Calculated properties

1. MnPtTe2 (Imm2), +3.6% biaxial strain in the (001) plane, other dimensions held: PET-OMat-S (machine-learned potential) strain energy 24.67 meV atom⁻¹, average in-plane stress (tensile positive) 4.486 GPa
2. WS2 (tungsten sulfide), two-dimensional structure, uniaxially strained in-plane by -1.5%, normal to a shortest lattice vector: GFN1-xTB (tight binding) strain energy 2.881 meV atom⁻¹, uniaxial stress (tension positive) -2.074 N/m
3. hexagonal close-packed Ru, biaxial ε∥ = -1%, (0001) plane: optB88-vdW (remark: doubtful) strain energy 5.443 meV atom⁻¹
4. MgZn4O5 (magnesium zinc oxide) (No. 119), biaxial ε∥ = +2%, (110) plane: MACE-MPA-0 (machine-learned potential) strain energy 3.126 meV atom⁻¹, average in-plane stress (tensile positive) 1.959 GPa
5. FeSi-type CoSi, biaxial ε∥ = +0.8%, (111) plane: DFT-PBEsol strain energy 1.836 meV atom⁻¹, average in-plane stress (tensile positive) 3.542 GPa
6. HfTi4N5 (I4/m), +3% uniaxial strain along [001]: MACE-MPA-0 (machine-learned potential) strain energy 12.03 meV atom⁻¹, applied uniaxial stress (σ > 0 for tension) 11.99 GPa
7. PtAuNi2Si2 (platinum gold nickel silicide) (No. 156), biaxial ε∥ = -1.5%, (0001) plane: PET-OMAD-S (machine-learned potential) strain energy 4.574 meV atom⁻¹, average in-plane stress (tensile positive) -3.500 GPa
8. SnSiO4 (No. 4), biaxial ε∥ = +0.5%, (010) plane: rigid-ion Morse (force field) (remark: doubtful: it relaxed to a cell whose proportions differ from the given one's by over 8%) strain energy 0.101 meV atom⁻¹, average in-plane stress (tensile positive) 0.200 GPa
9. wurtzite GaN (P63mc), +1% biaxial strain in the (0001) plane: PBEsol+D3(BJ) strain energy 2.897 meV atom⁻¹, average in-plane stress (tensile positive) 4.102 GPa
10. alpha-PbO2-type TiO2, +2.4% (010) biaxial strain, out-of-plane dimension fixed: GFN1-xTB (tight binding) strain energy 11.15 meV atom⁻¹, average in-plane stress (tensile positive) 7.650 GPa
11. InGaTe2 (indium gallium telluride) (No. 140), biaxial ε∥ = +3.6%, (001) plane: DFT-PBEsol strain energy 10.89 meV atom⁻¹, average in-plane stress (tensile positive) 1.626 GPa
12. WSSe, sheet, -0.75% biaxial strain in its plane: MACE-MPA-0 (machine-learned potential) strain energy 1.529 meV atom⁻¹, average in-plane stress (tensile positive) -1.087 N/m
13. HfPtSe4 (hafnium platinum selenide) (No. 10), +2.4% (100) biaxial strain, out-of-plane dimension fixed: PBE+D3(BJ) strain energy 10.29 meV atom⁻¹, average in-plane stress (tensile positive) 2.989 GPa
14. MoS2, sheet, +0.75% uniaxial strain along a shortest lattice vector: revPBE strain energy 0.558 meV atom⁻¹, uniaxial stress (tension positive) 0.877 N/m
15. C, two-dimensional structure, strained +1.2% along both in-plane axes: AIREBO (force field) strain energy 9.523 meV atom⁻¹, average in-plane stress (tensile positive) 4.854 N/m
16. 3C-SiC (No. 216), biaxial ε∥ = +1%, (001) plane: Tersoff (force field) strain energy 2.671 meV atom⁻¹, average in-plane stress (tensile positive) 4.090 GPa
17. bcc Ta, biaxial ε∥ = +3%, (110) plane: DFT-r2SCAN (remark: doubtful) strain energy 24.18 meV atom⁻¹
18. rutile VO2, under +1.5% shear between [001] and [110]: CHGNet 0.3.0 (machine-learned potential) (remark: doubtful: it relaxed to a cell whose proportions differ from the given one's by over 8%) strain energy 0.396 meV atom⁻¹, shearing stress (τ) 0.864 GPa
19. 4H-ZnS (P63mc), -0.8% biaxial strain in the (0001) plane: DFT (LDA) strain energy 1.282 meV atom⁻¹, average in-plane stress (tensile positive) -1.393 GPa
20. A-type La2O3, biaxial ε∥ = -3%, (0001) plane: revPBE strain energy 21.94 meV atom⁻¹, average in-plane stress (tensile positive) -7.157 GPa
21. Hf2Ni3Si4 (Cmce), +2% biaxial strain in the (001) plane: MACE-MPA-0 (machine-learned potential) strain energy 10.31 meV atom⁻¹, average in-plane stress (tensile positive) 5.886 GPa
22. ScTlS2 (scandium thallium sulfide) (No. 194), biaxial ε∥ = -2%, (10-10) plane: DFT-r2SCAN strain energy 6.945 meV atom⁻¹, average in-plane stress (tensile positive) -2.456 GPa
23. Si2GeO6 (No. 5), biaxial ε∥ = -2%, (001) plane: vdW-DF2 strain energy 3.224 meV atom⁻¹, average in-plane stress (tensile positive) -2.028 GPa
24. L12-ordered Cu3Ag, biaxial ε∥ = -1%, (001) plane: PET-OMat-S (machine-learned potential) strain energy 0.887 meV atom⁻¹, average in-plane stress (tensile positive) -1.106 GPa